Computed values

r²SCAN+rVV10 run on α-Al2O3(0001) (hydroxylated, bridging OH: 15.3 nm⁻²), band of the O-H stretch of weakly hydrogen-bonded OH bonded to two Al (3 modes per cell) at the reacting site after the step O-H* + MoCl5 → O-MoCl4* + HCl, 1.4 nm² per periodic cell (remark: the product may have lower forms) finished: avg. bond length (stretching bonds) = 0.964 Å, longitudinal interatomic force constant (Cartesian IFC) of the bond = 47.6 eV/Å², d(H···Cl) = 2.37 Å
r²SCAN run on Ba-doped polar orthorhombic HfO2 (Pca2₁) with Ba on 3.12% of cation sites and charge-compensating vacancies on 1.56% of O sites, uniform cation-plane-crossing switching path through Pbcm (oxygen crosses), (111) film, ε_biax = +1%, one quasirandom Hf31BaO63 cell (remark: the same calculation in r2SCAN+rVV10 missed its lab check; real films switch at far lower fields) finished: theoretical intrinsic coercivity from the steepest slope of the polarization-reversal path, forward = 20.1 MV/cm, theoretical intrinsic coercivity from the steepest slope of the polarization-reversal path, backward = 18.3 MV/cm
r²SCAN run on wurtzite GaN (P63mc), Pd on Ga's site, net spin 3 μB at charge 0 and 2 μB at charge -1 (remark: such energies were too low in their lab check) finished: vertical optical emission energy, conduction band to defect, charge 0 before capture = 0.26 eV, E_abs for electron photoemission to the conduction band from q = -1 (vertical) = 1.14 eV, vertical PL energy, valence band hole captured by the defect at q = -1 = 1.23 eV, Franck-Condon photoionization energy for hole release from charge 0 = 2.10 eV
r²SCAN on HSE06 geometries run on wurtzite ZnO (#186), C atom occupying an O lattice site, charge +1, spin 3/2, about C3v symmetry, nucleus: Zn with 3 O at 1.93 to 1.94 Å and 1 C at 2.14 Å, 2.14 Å from the atom with the most spin, mean of 3 alike (remark: this charge is never the stable one) finished: ⁶⁷Zn quadrupolar coupling constant CQ = 31.2 MHz, net spin within the atom's Voronoi cell = 0.113 electrons
HSE06 run on β-Ga2O3 (C2/m), vacancy of Ga, charge 0, spin 1/2, on the Ga site with 4 O at a mean 1.84 Å, about C1 symmetry, nucleus: Ga with 4 O at 1.83 to 1.85 Å, 3.98 Å from the atom with the most spin (remark: this charge is never the stable one) finished: ⁶⁹Ga quadrupolar coupling constant CQ = 16.3 MHz, EFG asymmetry parameter η = 0.51, net spin within the atom's Voronoi cell = 0.001 electrons, local p-channel spin population (PAW-sphere projection) = 0.001 electrons
r²SCAN+rVV10 run on wurtzite GaN with Ca on 12.5% of the cation sites and compensating vacancies on 4.17% of the N sites, σ = 0, Ga42Ca6N46 SQS (one configuration), homogeneous P reversal, wurtzite → h-BN-like → inverted wurtzite finished: V‡ per cation site = 23.17 Å^3, lattice parameter ratio c/a of the transition-state structure = 1.390, calculated band gap Eg (at the transition state) = 0.51 eV
LAK on r²SCAN geometries run on amorphous In-Ga-Zn oxide (In:Ga:Zn = 4:1:1), In atom (bonded to 5 O; to 6 O without the defect; 3.98 Å from the defect) at an O vacancy holding two H (charge +2; as one H on metal and a hydroxyl; the missing O was bonded to 3 In and 1 Ga; nearest metals In at 2.2 Å, In at 2.2 Å, In at 2.3 Å, Ga at 2.4 Å and In at 3.1 Å) (remark: such values missed their lab check, which had only other elements; a learned potential made the glass; the sign means little, as η is near 1) finished: nuclear quadrupole interaction constant C_Q(¹¹⁵In) = 236 MHz
TASK run on an O vacancy with 2 N in place of 2 O beside it near the interface of amorphous Al2O3 on amorphous InGaZnO4, 0.7 Å into the amorphous InGaZnO4 from interface 2 (remark: one site in one model; a metastable level in HSE06; includes a wider rearrangement of the stack; an unsure charge correction; the same calculation in HSE06 missed its lab check) finished: thermodynamic transition level ε(+3/+2) relative to the valence band maximum of amorphous InGaZnO4 = 1.43 eV
ωB97M-V/C-PCM//B3LYP-D4 run on bond-cleaving attack of water, assisted by H3PO4, on the Si–O bond of the SiON cluster model Si(NHSiH3)2(OH)-OSiH3 in the aqueous phase, 3 additional explicit water molecules, 1 M etchant, associative mechanism (remark: this method missed its lab check; the change with temperature is unreliable) finished: log10 of the Eyring rate constant per bond (s⁻¹) at 80 °C and 1 M etchant = 0.5, log10 of the Eyring rate constant per bond (s⁻¹) at 160 °C and 1 M etchant = 0.8
rev-vdW-DF2 run on CHNH* dissociation to CNH* + H* at the (10-15) surface of ruthenium (remark: not checked against measurements) finished: energy change of the surface reaction, each species adsorbed on its own = -0.61 eV
r²SCAN on HSE06 geometries run on monoclinic HfO2 (#14), O-O pair (O_i–O_i), q = +1, S = 1/2, approximately C1 symmetry finished: total spin population on the Hf atoms = -0.02 electrons, total spin population on the O atoms = 1.02 electrons
CCSD(T)//ωB97X-D3(BJ) run on dissociative electron attachment to gas-phase PbOCl yielding O⁻ and PbCl (remark: not checked against measurements) finished: 0 K thermochemical limit for the reaction = 1.22 eV
LAK + Landauer transport run on hcp Ru(0001) / 4 atomic planes of CsCl-type NiAl(110) / hcp Ru(0001) junction, bottom → top, 13:7:13 surface cells, ε_max = 1.5%, close-packed rows ∥ (remark: the same calculation in r2SCAN missed its lab check on sharp joins of pure metals; an idealized interface) finished: ASR (area-specific resistance) = 2.22 fΩ m², mean electron reflectivity = 79.0 %, Landauer G/A = 0.3563 ×10¹⁵ S/m²
transition-state theory on ωB97M-V//r²SCAN+rVV10 with a CCSD(T) cluster correction run on Si(100)-(2×1) with one OH and one H on each dimer, all OH on the same side of the dimer row, etch step (*Si)2(*SiH)Si(OH) + H2O(g) → (*Si)2Si(OH)2 + *SiH2 (H2O breaking the Si-Si dimer bond), 1.18 nm² slab cell (remark: r2SCAN+rVV10 missed its lab check on barriers) finished: lg(r/s⁻¹) per free surface site at 25 °C, starting from the gas at a pressure of 1 Torr = -16.1, lg(r/s⁻¹) per free surface site at 250 °C, starting from the gas at a pressure of 1 Torr = -8.5, lg(r/s⁻¹) per free surface site at 600 °C, starting from the gas at a pressure of 1 Torr = -4.4, log10 of the unimolecular rate constant in s⁻¹ at 25 °C, adsorbed state to transition state = -14.5, log10 of the unimolecular rate constant in s⁻¹ at 250 °C, adsorbed state to transition state = -3.2, log10 of the unimolecular rate constant in s⁻¹ at 600 °C, adsorbed state to transition state = 2.8
r²SCAN+rVV10 run on Ti_2 on 2D hexagonal BN (monolayer), lowest-energy isomer identified, without surface reaction (remark: this method missed its lab check) finished: energy released per atom when isolated adatoms aggregate into the cluster (positive if exothermic) = 0.60 eV, detachment energy of one atom to an isolated adatom = 1.21 eV, ΔE per atom relative to bulk metal = 3.44 eV, energy released per atom on forming the adsorbed cluster from free gas-phase atoms (positive if exothermic) = 1.43 eV
binary-encounter-Bethe (BEB) theory on Hartree-Fock orbitals with an ωB97M-V threshold run on gaseous Zn(SiH3), name: (silyl)zinc (remark: not checked against measurements) finished: ionization rate constant Kiz for Maxwellian electrons at Te = 2 eV = 8.7e-16 m³/s, ionization rate constant Kiz for Maxwellian electrons at Te = 3 eV = 4.4e-15 m³/s, ionization rate constant Kiz for Maxwellian electrons at Te = 5 eV = 2e-14 m³/s, ionization rate constant Kiz for Maxwellian electrons at Te = 10 eV = 7.7e-14 m³/s
B3LYP-D4/C-PCM run on Si–N bond cleavage in Si(OSiH3)3-NHSiH3 (silicon oxynitride cluster model) by H2O in aqueous solution, microsolvated by 3 additional waters, in pure water, associative channel (remark: this method missed its lab check; ωB97M-V's Si-N barriers are far below those from measured etch rates) finished: Gibbs free energy rise ΔG (25 °C, between the two barrier-defining points of ωB97M-V) = 89.9 kJ mol⁻¹
r²SCAN run on amorphous InGaZnO_x (In/Ga/Zn molar ratio 1/2/1), O atom (bonded to 4 In at 2.11 to 2.50 Å), defect-free, melt-quenched sample 4 (remark: such values missed their lab check; a learned potential made the glass) finished: ¹⁷O quadrupole coupling C_Q (eQV_zz/h) = 2.26 MHz, EFG asymmetry parameter η = 0.65
RPBE//rev-vdW-DF2 run on Al(C2H5)3I adsorbed on Al/Sc-terminated Al3Sc(111) (remark: the same calculation in rev-vdW-DF2 missed its lab check) finished: reaction energy to form it from solid aluminum and gaseous CH4, HI and H2 = 3.62 eV
optB88-vdW//rev-vdW-DF2 run on VSi2 (P6222), (10-10) surface, outer planes as cut: Si/Si2/V/Si2 at depths of 0.0/0.6/1.3/1.9 Å (remark: not checked against measurements) finished: E_surf (at mid-range chemical potentials) = 2.27 J m⁻²
r²SCAN+rVV10 run on bond-switch-generated a-SiO2 of normal density, reaction Si-O + NH3 → Si-NH2 + H-O of one molecule with one Si-O bond, one bond chosen for product stability, 1.64 Å long, coordination 4 O at the attacked Si and 2 Si at the leaving O, angle at that O 143° (remark: this method missed its lab check on reaction energies; the glass is a bond-switching model) finished: ΔrG at 25 °C and gas partial pressures of 1 bar each = 0.12 eV, ΔrG at 400 °C and gas partial pressures of 1 bar each = 0.75 eV, ΔrG at 900 °C and gas partial pressures of 1 bar each = 1.54 eV
PBE0-D3(BJ) run on the gas-phase reaction In(OiPr)3 → InH(OiPr)2 + Me2CO (remark: not checked against measurements) finished: one-step enthalpic barrier at 298 K = 114.9 kJ mol⁻¹, entropy of activation at 298 K and 1 bar (one step) = 11 J/(mol K)
LDA run on silicon-doped tetragonal-phase Hf0.5Zr0.5O2 (P42/nmc), doping level 6.25% of cation sites, in-plane cell vectors of the polar phase's (001) plane scaled by 0% biaxial strain, own orientation of lowest energy, one special quasi-random Hf15Zr15Si2O64 cell (remark: not checked against measurements; the tetragonal cell is distorted, and is tetragonal only on average) finished: shortest lattice parameter of the pseudocubic cell = 4.979 Å, middle pseudocubic lattice parameter = 4.998 Å, longest pseudocubic axis = 5.227 Å
r²SCAN+rVV10 run on HfO2:Ca (9.38 cat%) in the monoclinic P21/c phase with compensating V_O on 4.69% of sites, stress-free, Hf29Ca3O61 SQS supercell, one configuration finished: average Born effective charge of Ca = 2.50 e, average Born effective charge of Hf = 5.03 e, average Born effective charge of O = -2.52 e